monoclinic HfO2 [P21/c], Si migration by the interstitial mechanism, path: the lowest for long-range travel within one plane, charge +4 / HSE06 (remark: not checked against measurements) / migration barrier 2.51 eV / migration volume (positive if pressure raises the barrier) -3.3 Å³ / slope of the migration barrier with tensile biaxial strain in the (001) plane -86 meV/% / slope of the migration barrier with tensile strain under uniaxial stress along [100] 141 meV/%
zinc-blende GaAs [F-43m], Y migration by the vacancy mechanism, path: the lowest for long-range travel, on Ga's site, paired with a vacancy of Ga, charge -3 / DD-r2SCAN / migration barrier 2.41 eV
Mo [Im-3m], Ag migration by the vacancy mechanism, path: the lowest for long-range travel, on Mo's site, paired with a vacancy of Mo / RPBE / migration barrier 1.29 eV
diamond-cubic Ge [Fd-3m], Li migration by the interstitial mechanism, path: the lowest for long-range travel, charge +1 / PBEsol / migration barrier 0.45 eV
Nb4N3 [I4/mmm], Ru migration by the vacancy mechanism, on Nb's site, paired with a vacancy of Nb / r²SCAN (remark: not checked against measurements; activation energies built on it missed their lab check) / migration barrier (within the (001) plane) 3.25 eV / upper bound on the migration barrier (in all three dimensions) 3.87 eV / top of the highest hop in which the guest moves (above the lowest guest-vacancy pair) 2.56 eV
NZr [Fm-3m], vacancy-mediated Al diffusion, substitutional on the N site, paired with V_N / PBEsol on r2SCAN geometries (remark: not checked against measurements; activation energies built on it missed their lab check) / migration barrier (in all three dimensions) 2.56 eV / top of the highest hop in which the guest moves (above the lowest guest-vacancy pair) 2.56 eV
the Si adatom on Si-terminated C40 NbSi2(10-10), top atoms shifted to the lowest form found in the cut's own cell / PBEsol (remark: the same calculation in r2SCAN missed its lab check on pure metals' adatoms) / migration barrier (along [010]) 1.10 eV / migration barrier (across [010]) 1.05 eV
diamond (C), interstitial As diffusion, path: the lowest for long-range travel, charge +1 / HSE06 (remark: a change of spin could lower the barrier) / migration barrier 8.40 eV
NTa2 [P-31m], interstitial Si diffusion / HSE06 on r2SCAN geometries (remark: not checked against measurements; a hybrid on so coarse a k-mesh is unreliable in a metal) / migration barrier (within the (001) plane) 2.40 eV
diffusion of the interstitial H in bulk L12 Al3Sc / r²SCAN (remark: not checked against measurements) / migration barrier 0.16 eV
zinc-blende BN, migration of the Al(B)–V(B) pair, path: the lowest for long-range travel, charge -3 / HSE06 (remark: not checked against measurements) / migration barrier 3.37 eV
the Y adatom on Al/Y-terminated C15 Al2Y(111), ideal cut, lowest-energy termination / RPBE (remark: the same calculation in r2SCAN missed its lab check on pure metals' adatoms; uses lower magnetic states in which it wasn't relaxed; this ideal face wouldn't be stable in equilibrium) / migration barrier 0.27 eV / activation energy of diffusion, formation plus migration (stoichiometric crystal at 300 °C) 1.83 eV
IrO2 [P42/mnm], Ru migration by the interstitial mechanism / r²SCAN (remark: not checked against measurements) / migration barrier (along [001]) 0.13 eV / migration barrier (in all three dimensions) 1.62 eV / solution energy at the highest saddle (against bulk Ru) 4.70 eV
diffusion of the Cu vacancy along the metastable form of the Σ5 (310)[001] symmetric tilt grain boundary in θ-CuAl2 / PBEsol (remark: not checked against measurements; metastable, as the host can rebuild around the defect) / migration barrier (along [001]) 0.41 eV / migration barrier (along [1-30]) 1.49 eV / migration barrier in the easiest direction minus the bulk's -0.37 eV / migration barrier in the easiest direction minus the bulk's, plus the segregation energy -0.73 eV
NTi2 [P42/mnm], interstitial Ru diffusion / PBEsol on r2SCAN geometries (remark: not checked against measurements; a lower, disordered structure isn't counted) / migration barrier (along [001]) 0.07 eV / migration barrier (in all three dimensions) 2.15 eV / solution energy at the highest saddle (against bulk Ru) 4.64 eV
AlN2Ti [I41/amd], interstitial Li diffusion, alloy with an ordered atomic arrangement / RPBE on r2SCAN geometries (remark: not checked against measurements) / migration barrier (along [001]) 0.77 eV / migration barrier (in all three dimensions) 1.16 eV / solution energy at the highest saddle (against bulk Li) 5.06 eV
diffusion of the Al vacancy along the coincidence interface of RuAl(110) with Ti-terminated TiN(111), commensurate 13:21 interface supercell, rotated 11.3°, TiN strained 1.7%/-1.2% / r²SCAN (remark: this method missed its lab check; an idealized interface) / migration barrier (along [001]) 2.69 eV / migration barrier (along [1-10]) 2.69 eV
MoSi2 [I4/mmm], vacancy-mediated Ni diffusion, substitutional on the Mo site, paired with V_Mo / PBEsol on r2SCAN geometries (remark: not checked against measurements; an upper bound; activation energies built on it missed their lab check) / migration barrier (within the (001) plane) 6.06 eV / upper bound on the migration barrier (in all three dimensions) 6.29 eV / top of the highest hop in which the guest moves (above the lowest guest-vacancy pair) 2.86 eV
Au [Fm-3m], Ru migration by the vacancy mechanism, path: the lowest for long-range travel, on Au's site, paired with a vacancy of Au / r²SCAN / migration barrier 1.09 eV
MnP-type NiSi [Pnma], migration of the Sn(Ni)–V(Ni) pair, path: the lowest for long-range travel along one line / RPBE (remark: not checked against measurements) / migration barrier 2.15 eV
monoclinic Ga2O3, interstitial Be diffusion, path: the lowest for long-range travel along one line, charge +2 / PBEsol (remark: not checked against measurements) / migration barrier 0.82 eV / migration volume (positive if pressure raises the barrier) 1.8 Å³ / slope of the migration barrier with tensile biaxial strain in the (001) plane -65 meV/% / slope of the migration barrier with tensile strain under uniaxial stress along [100] -1 meV/%
NTa [P-6m2], vacancy-mediated Co diffusion, substitutional on the N site, paired with V_N / HSE06 on r2SCAN geometries (remark: not checked against measurements; a lower path may be missing; a hybrid on so coarse a k-mesh is unreliable in a metal; activation energies built on it missed their lab check) / migration barrier (within the (001) plane) 4.27 eV / top of the highest hop in which the guest moves (above the lowest guest-vacancy pair) 4.27 eV
Ta [Im-3m], vacancy-mediated Co diffusion, substitutional on the Ta site, paired with V_Ta / r²SCAN (remark: not checked against measurements) / migration barrier (in all three dimensions) 1.60 eV / top of the highest hop in which the guest moves (above the lowest guest-vacancy pair) 1.60 eV / solute-vacancy binding energy (positive if they attract) 0.39 eV
diffusion of the Al self-interstitial along the Σ3 (111)[1-10] symmetric tilt grain boundary in CsCl-type RuAl / r²SCAN (remark: not checked against measurements; the defect's lowest form includes an antisite, and might come apart) / migration barrier (along [1-10]) 1.91 eV / migration barrier (along [11-2]) 1.91 eV
OsSi [Pm-3m], Si vacancy / PBEsol (remark: the same calculation in r2SCAN missed its lab check on diffusion in compounds) / migration barrier 2.12 eV / activation energy of diffusion, formation plus migration (stoichiometric crystal at 300 °C) 3.31 eV
diffusion of the Al self-interstitial along the metastable form of the coincidence interface of Al3Sc(111) with N-terminated wurtzite AlN(000-1), commensurate 4:13 interface supercell, rotated 13.9°, AlN strained 3.2%/3.2% / RPBE (remark: the same calculation in r2SCAN missed its lab check; an idealized interface; may depend on the cell's width; the clean interface may be only metastable) / migration barrier (along [10-1]) 1.43 eV / migration barrier (along [-12-1]) 1.43 eV / migration barrier in the easiest direction minus the bulk's 1.38 eV / migration barrier in the easiest direction minus the bulk's, plus the segregation energy -1.34 eV
monoclinic O2Zr, interstitial C diffusion, path: the lowest for long-range travel within one plane, charge -2 / PBEsol (remark: not checked against measurements) / migration barrier 1.91 eV / migration volume (positive if pressure raises the barrier) -3.1 Å³ / slope of the migration barrier with tensile biaxial strain in the (001) plane -138 meV/% / slope of the migration barrier with tensile strain under uniaxial stress along [100] -25 meV/%
RuSi [Pm-3m], Ru on Si's site paired with one Si vacancy / r²SCAN (remark: this method missed its lab check on diffusion in compounds; uses lower magnetic states in which it wasn't relaxed) / migration barrier 1.98 eV / activation energy of diffusion, formation plus migration (stoichiometric crystal at 300 °C) 6.97 eV
Si3Ti5 [P63/mcm], Ti monovacancy / RPBE (remark: the same calculation in r2SCAN missed its lab check on diffusion in compounds) / migration barrier (in the basal plane) 2.89 eV / activation energy of diffusion, formation plus migration (in the basal plane, stoichiometric crystal at 300 °C) 5.40 eV / migration barrier (along c) 1.50 eV / activation energy of diffusion, formation plus migration (along c, stoichiometric crystal at 300 °C) 4.01 eV
V_Cu at the fcc Cu(111) surface, bigger slab supercell, 150 atomic sites, without reconstruction / r²SCAN (remark: this method missed its lab check on pure metals' adatoms) / migration barrier 0.74 eV
wurtzite AlN, interstitial Zn diffusion, path: the lowest for long-range travel within one plane, charge +2 / HSE06 (remark: not checked against measurements) / migration barrier 0.88 eV
single Al adatom on the mixed Al/Lu-terminated (111) surface of L1_2-Al3Lu, ideal bulk-truncated surface / PBEsol (remark: the same calculation in r2SCAN missed its lab check on pure metals' adatoms; this ideal face wouldn't be stable in equilibrium) / migration barrier 0.71 eV